Simulation summary

Task: estimate the r2SCAN result for a (100)-oriented Ba₂AlSbO₆ surface (Fm3̄m, cubic) (outermost layer AlSbO₄, subsurface Ba₂O₂, from the bulk band edges).
Answer: E_vac − E_CBM 4.34 eV

Q: What does r2SCAN give for the (20-1) surface of Sr4Ti5Si4O22 (C2/m) (ending in half a plane of O over Sr and O, from the bulk band edges)?
A: The E_vac − E_CBM is 3.09 eV.

Measurements on SnO2 (P42/mnm) find an electron affinity of 4.45 eV.
Task: estimate the r2SCAN result for a (023)-oriented scrutinyite-type tin dioxide surface (outermost layer Sn₀.₂₅O₀.₅ (out of SnO₂), subsurface Sn₀.₇₅O₁.₅ (out of SnO₂) and SnO₂, from the bulk band edges).
Answer: E_vac − E_CBM 5.53 eV

Q: What does r2SCAN give for a (010)-oriented BaVN₂ surface (Cmce, orthorhombic) (outermost layer Ba, subsurface N, from the bulk band edges)?
A: The E_vac − E_CBM is 1.69 eV.

Q: What does HSE06 give for a (101)-oriented stannite copper cadmium germanium selenide surface (I4̄2m, tetragonal) (outermost layer a half-occupied layer of Cd, subsurface Se, from the bulk band edges)?
A: The E_vac − E_CBM is 4.53 eV.

Task: estimate the HSE06 result for a (001)-oriented SrCuF₄ surface (I4/mcm, tetragonal) (outermost layer a half-occupied layer of Cu, subsurface 2 F, from the bulk band edges).
Answer: E_vac − E_CBM 3.87 eV

Task: estimate the HSE06 result for a (103)-oriented anti-Ruddlesden–Popper Ca₄As₂O surface (outermost layer a half-occupied layer of Ca, subsurface As, from the bulk band edges).
Answer: E_vac − E_CBM 0.46 eV

Q: What does r2SCAN give for a (010)-oriented YTi₂O₅ surface (Pmmn, orthorhombic) (outermost layer O, subsurface Ti, from the bulk band edges)?
A: The E_vac − E_CBM is 2.47 eV.

Task: estimate the r2SCAN+U result for a (112̄0)-oriented In₃CrF₆ surface (R3̄, rhombohedral) (outermost layer In, subsurface In, 4 F, In and F, from the bulk band edges).
Answer: E_vac − E_CBM 2.97 eV

Task: estimate the r2SCAN result for a (100)-oriented Gd₂B₄O₉ surface (P1̄, triclinic) (outermost layer O, subsurface a half-occupied layer of B, O, Gd, O and 3 O, from the bulk band edges).
Answer: E_vac − E_CBM 1.89 eV

Q: What does r2SCAN+rVV10 give for a (001)-oriented Ba₅Bi₃O surface (I4/mcm, tetragonal) (outermost layer 1.5 Ba (out of 2 Ba), subsurface BiO, from the bulk band edges)?
A: The E_vac − E_CBM is 2.25 eV.

Q: What does HSE06 give for a (100)-oriented Hg₃Te₂Br₂ surface (I2₁3, cubic) (outermost layer a half-occupied layer of Br, subsurface a half-occupied layer of Hg, a half-occupied layer of Br and Hg, from the bulk band edges)?
A: The E_vac − E_CBM is 4.44 eV.

Q: What does r2SCAN give for the (001) surface of ZnAl2Se2S2 (C2) (ending in half a plane of AlSe2 over ZnAlS2, from the bulk band edges)?
A: The E_vac − E_CBM is 3.94 eV.

Task: estimate the HSE06 result for a (100)-oriented Sr₄Mn₃O₁₀ surface (Cmce, orthorhombic) (outermost layer a half-occupied layer of O, subsurface 2 O and Sr₄Mn₃O₄, from the bulk band edges).
Answer: E_vac − E_CBM 3.35 eV

Task: estimate the HSE06 result for a (110)-oriented Ag₂CdSiSeS₃ surface (Cm, monoclinic) (outermost layer a half-occupied layer of Cd, subsurface Se, from the bulk band edges).
Answer: E_vac − E_CBM 3.85 eV

Task: estimate the HSE06 result for a (101̄)-oriented C₁₂H₆KN₄O₂S surface (P2₁/m, monoclinic) (outermost layer H, subsurface H, C, a half-occupied layer of H, C, H, C, CH and N, from the bulk band edges).
Answer: E_vac − E_CBM 3.28 eV

Task: estimate the r2SCAN+U result for a (213̄0)-oriented hexagonal indium manganite surface (P6₃cm, hexagonal) (outermost layer Mn₀.₅O (out of MnInO₃), subsurface a half-occupied layer of O, Mn₀.₅InO (out of MnInO), a half-occupied layer of O and MnInO₃, from the bulk band edges).
Answer: E_vac − E_CBM 4.42 eV

Q: What does HSE06 give for a (112)-oriented Ti₂Pt₂GaBi surface (I4̄2d, tetragonal) (outermost layer a half-occupied layer of Ti, subsurface Ti and Pt, from the bulk band edges)?
A: The E_vac − E_CBM is 2.59 eV.

Task: estimate the r2SCAN result for the (10-14) surface of MgSn(BO3)2 (R-3) (ending in 2 O over MgSnB2O2, from the bulk band edges).
Answer: E_vac − E_CBM 3.51 eV

Q: What does HSE06 give for a (100)-oriented BaNi(SO₄)₂ surface (C2/m, monoclinic) (outermost layer O, subsurface O and S, from the bulk band edges)?
A: The E_vac − E_CBM is 3.08 eV.

Q: What does r2SCAN+rVV10 give for a (001)-oriented BeSiSb₂ surface (I4̄2d, tetragonal) (outermost layer a half-occupied layer of BeSi, subsurface 2 Sb, from the bulk band edges)?
A: The E_vac − E_CBM is 4.11 eV.

Q: What does r2SCAN give for the (10-11) surface of huntite-type YGa3(BO3)4 (R32) (ending in O over O and B, from the bulk band edges)?
A: The E_vac − E_CBM is 2.08 eV.

Q: What does r2SCAN+rVV10 give for a (0001)-oriented GeSb₄Te₆S surface (P3̄m1, trigonal) (outermost layer Te, subsurface Sb and S, from the bulk band edges)?
A: The E_vac − E_CBM is 4.34 eV.

Q: What does r2SCAN give for a (011)-oriented Li₂CoGeS₄ surface (Pc, monoclinic) (outermost layer a half-occupied layer of Li, subsurface S, from the bulk band edges)?
A: The E_vac − E_CBM is 4.37 eV.

Task: estimate the HSE06 result for the (110) surface of HfGeO4 (I41/a) (ending in O over O and HfGe, from the bulk band edges).
Answer: E_vac − E_CBM 2.51 eV

Task: estimate the HSE06 result for the (10-1) surface of K3Ho(PO4)2 (P21/m) (ending in 3 O over K, from the bulk band edges) (remark: 4f levels left out).
Answer: E_vac − E_CBM -0.58 eV

Q: What does HSE06 give for the (100) surface of MgBeO2 (Pna21) (ending in MgO over Be, from the bulk band edges)?
A: The E_vac − E_CBM is 0.26 eV.

Task: estimate the r2SCAN+rVV10 result for the (10-17) surface of SrCaSeS (R3m) (ending in half a plane of Se over Ca, from the bulk band edges).
Answer: E_vac − E_CBM 2.73 eV

Q: What does HSE06 give for a (110)-oriented orthorhombic indium vanadate surface (outermost layer O, subsurface V and 2 O, from the bulk band edges)?
A: The E_vac − E_CBM is 6.48 eV.

Q: What does r2SCAN+U give for a (001)-oriented CsCoCl₃·2H₂O surface (Pcca, orthorhombic) (outermost layer 2 H, subsurface 2 Cl, from the bulk band edges)?
A: The E_vac − E_CBM is 2.69 eV.

Q: What does HSE06 give for the (100) surface of CdZnSe2 (P-4m2) (ending in CdSe over ZnSe, from the bulk band edges)?
A: The E_vac − E_CBM is 4.29 eV.

Q: What does r2SCAN give for the (110) surface of Zn3(BO3)2 (P-1) (ending in ZnO over Zn2O3, from the bulk band edges)?
A: The E_vac − E_CBM is 3.63 eV.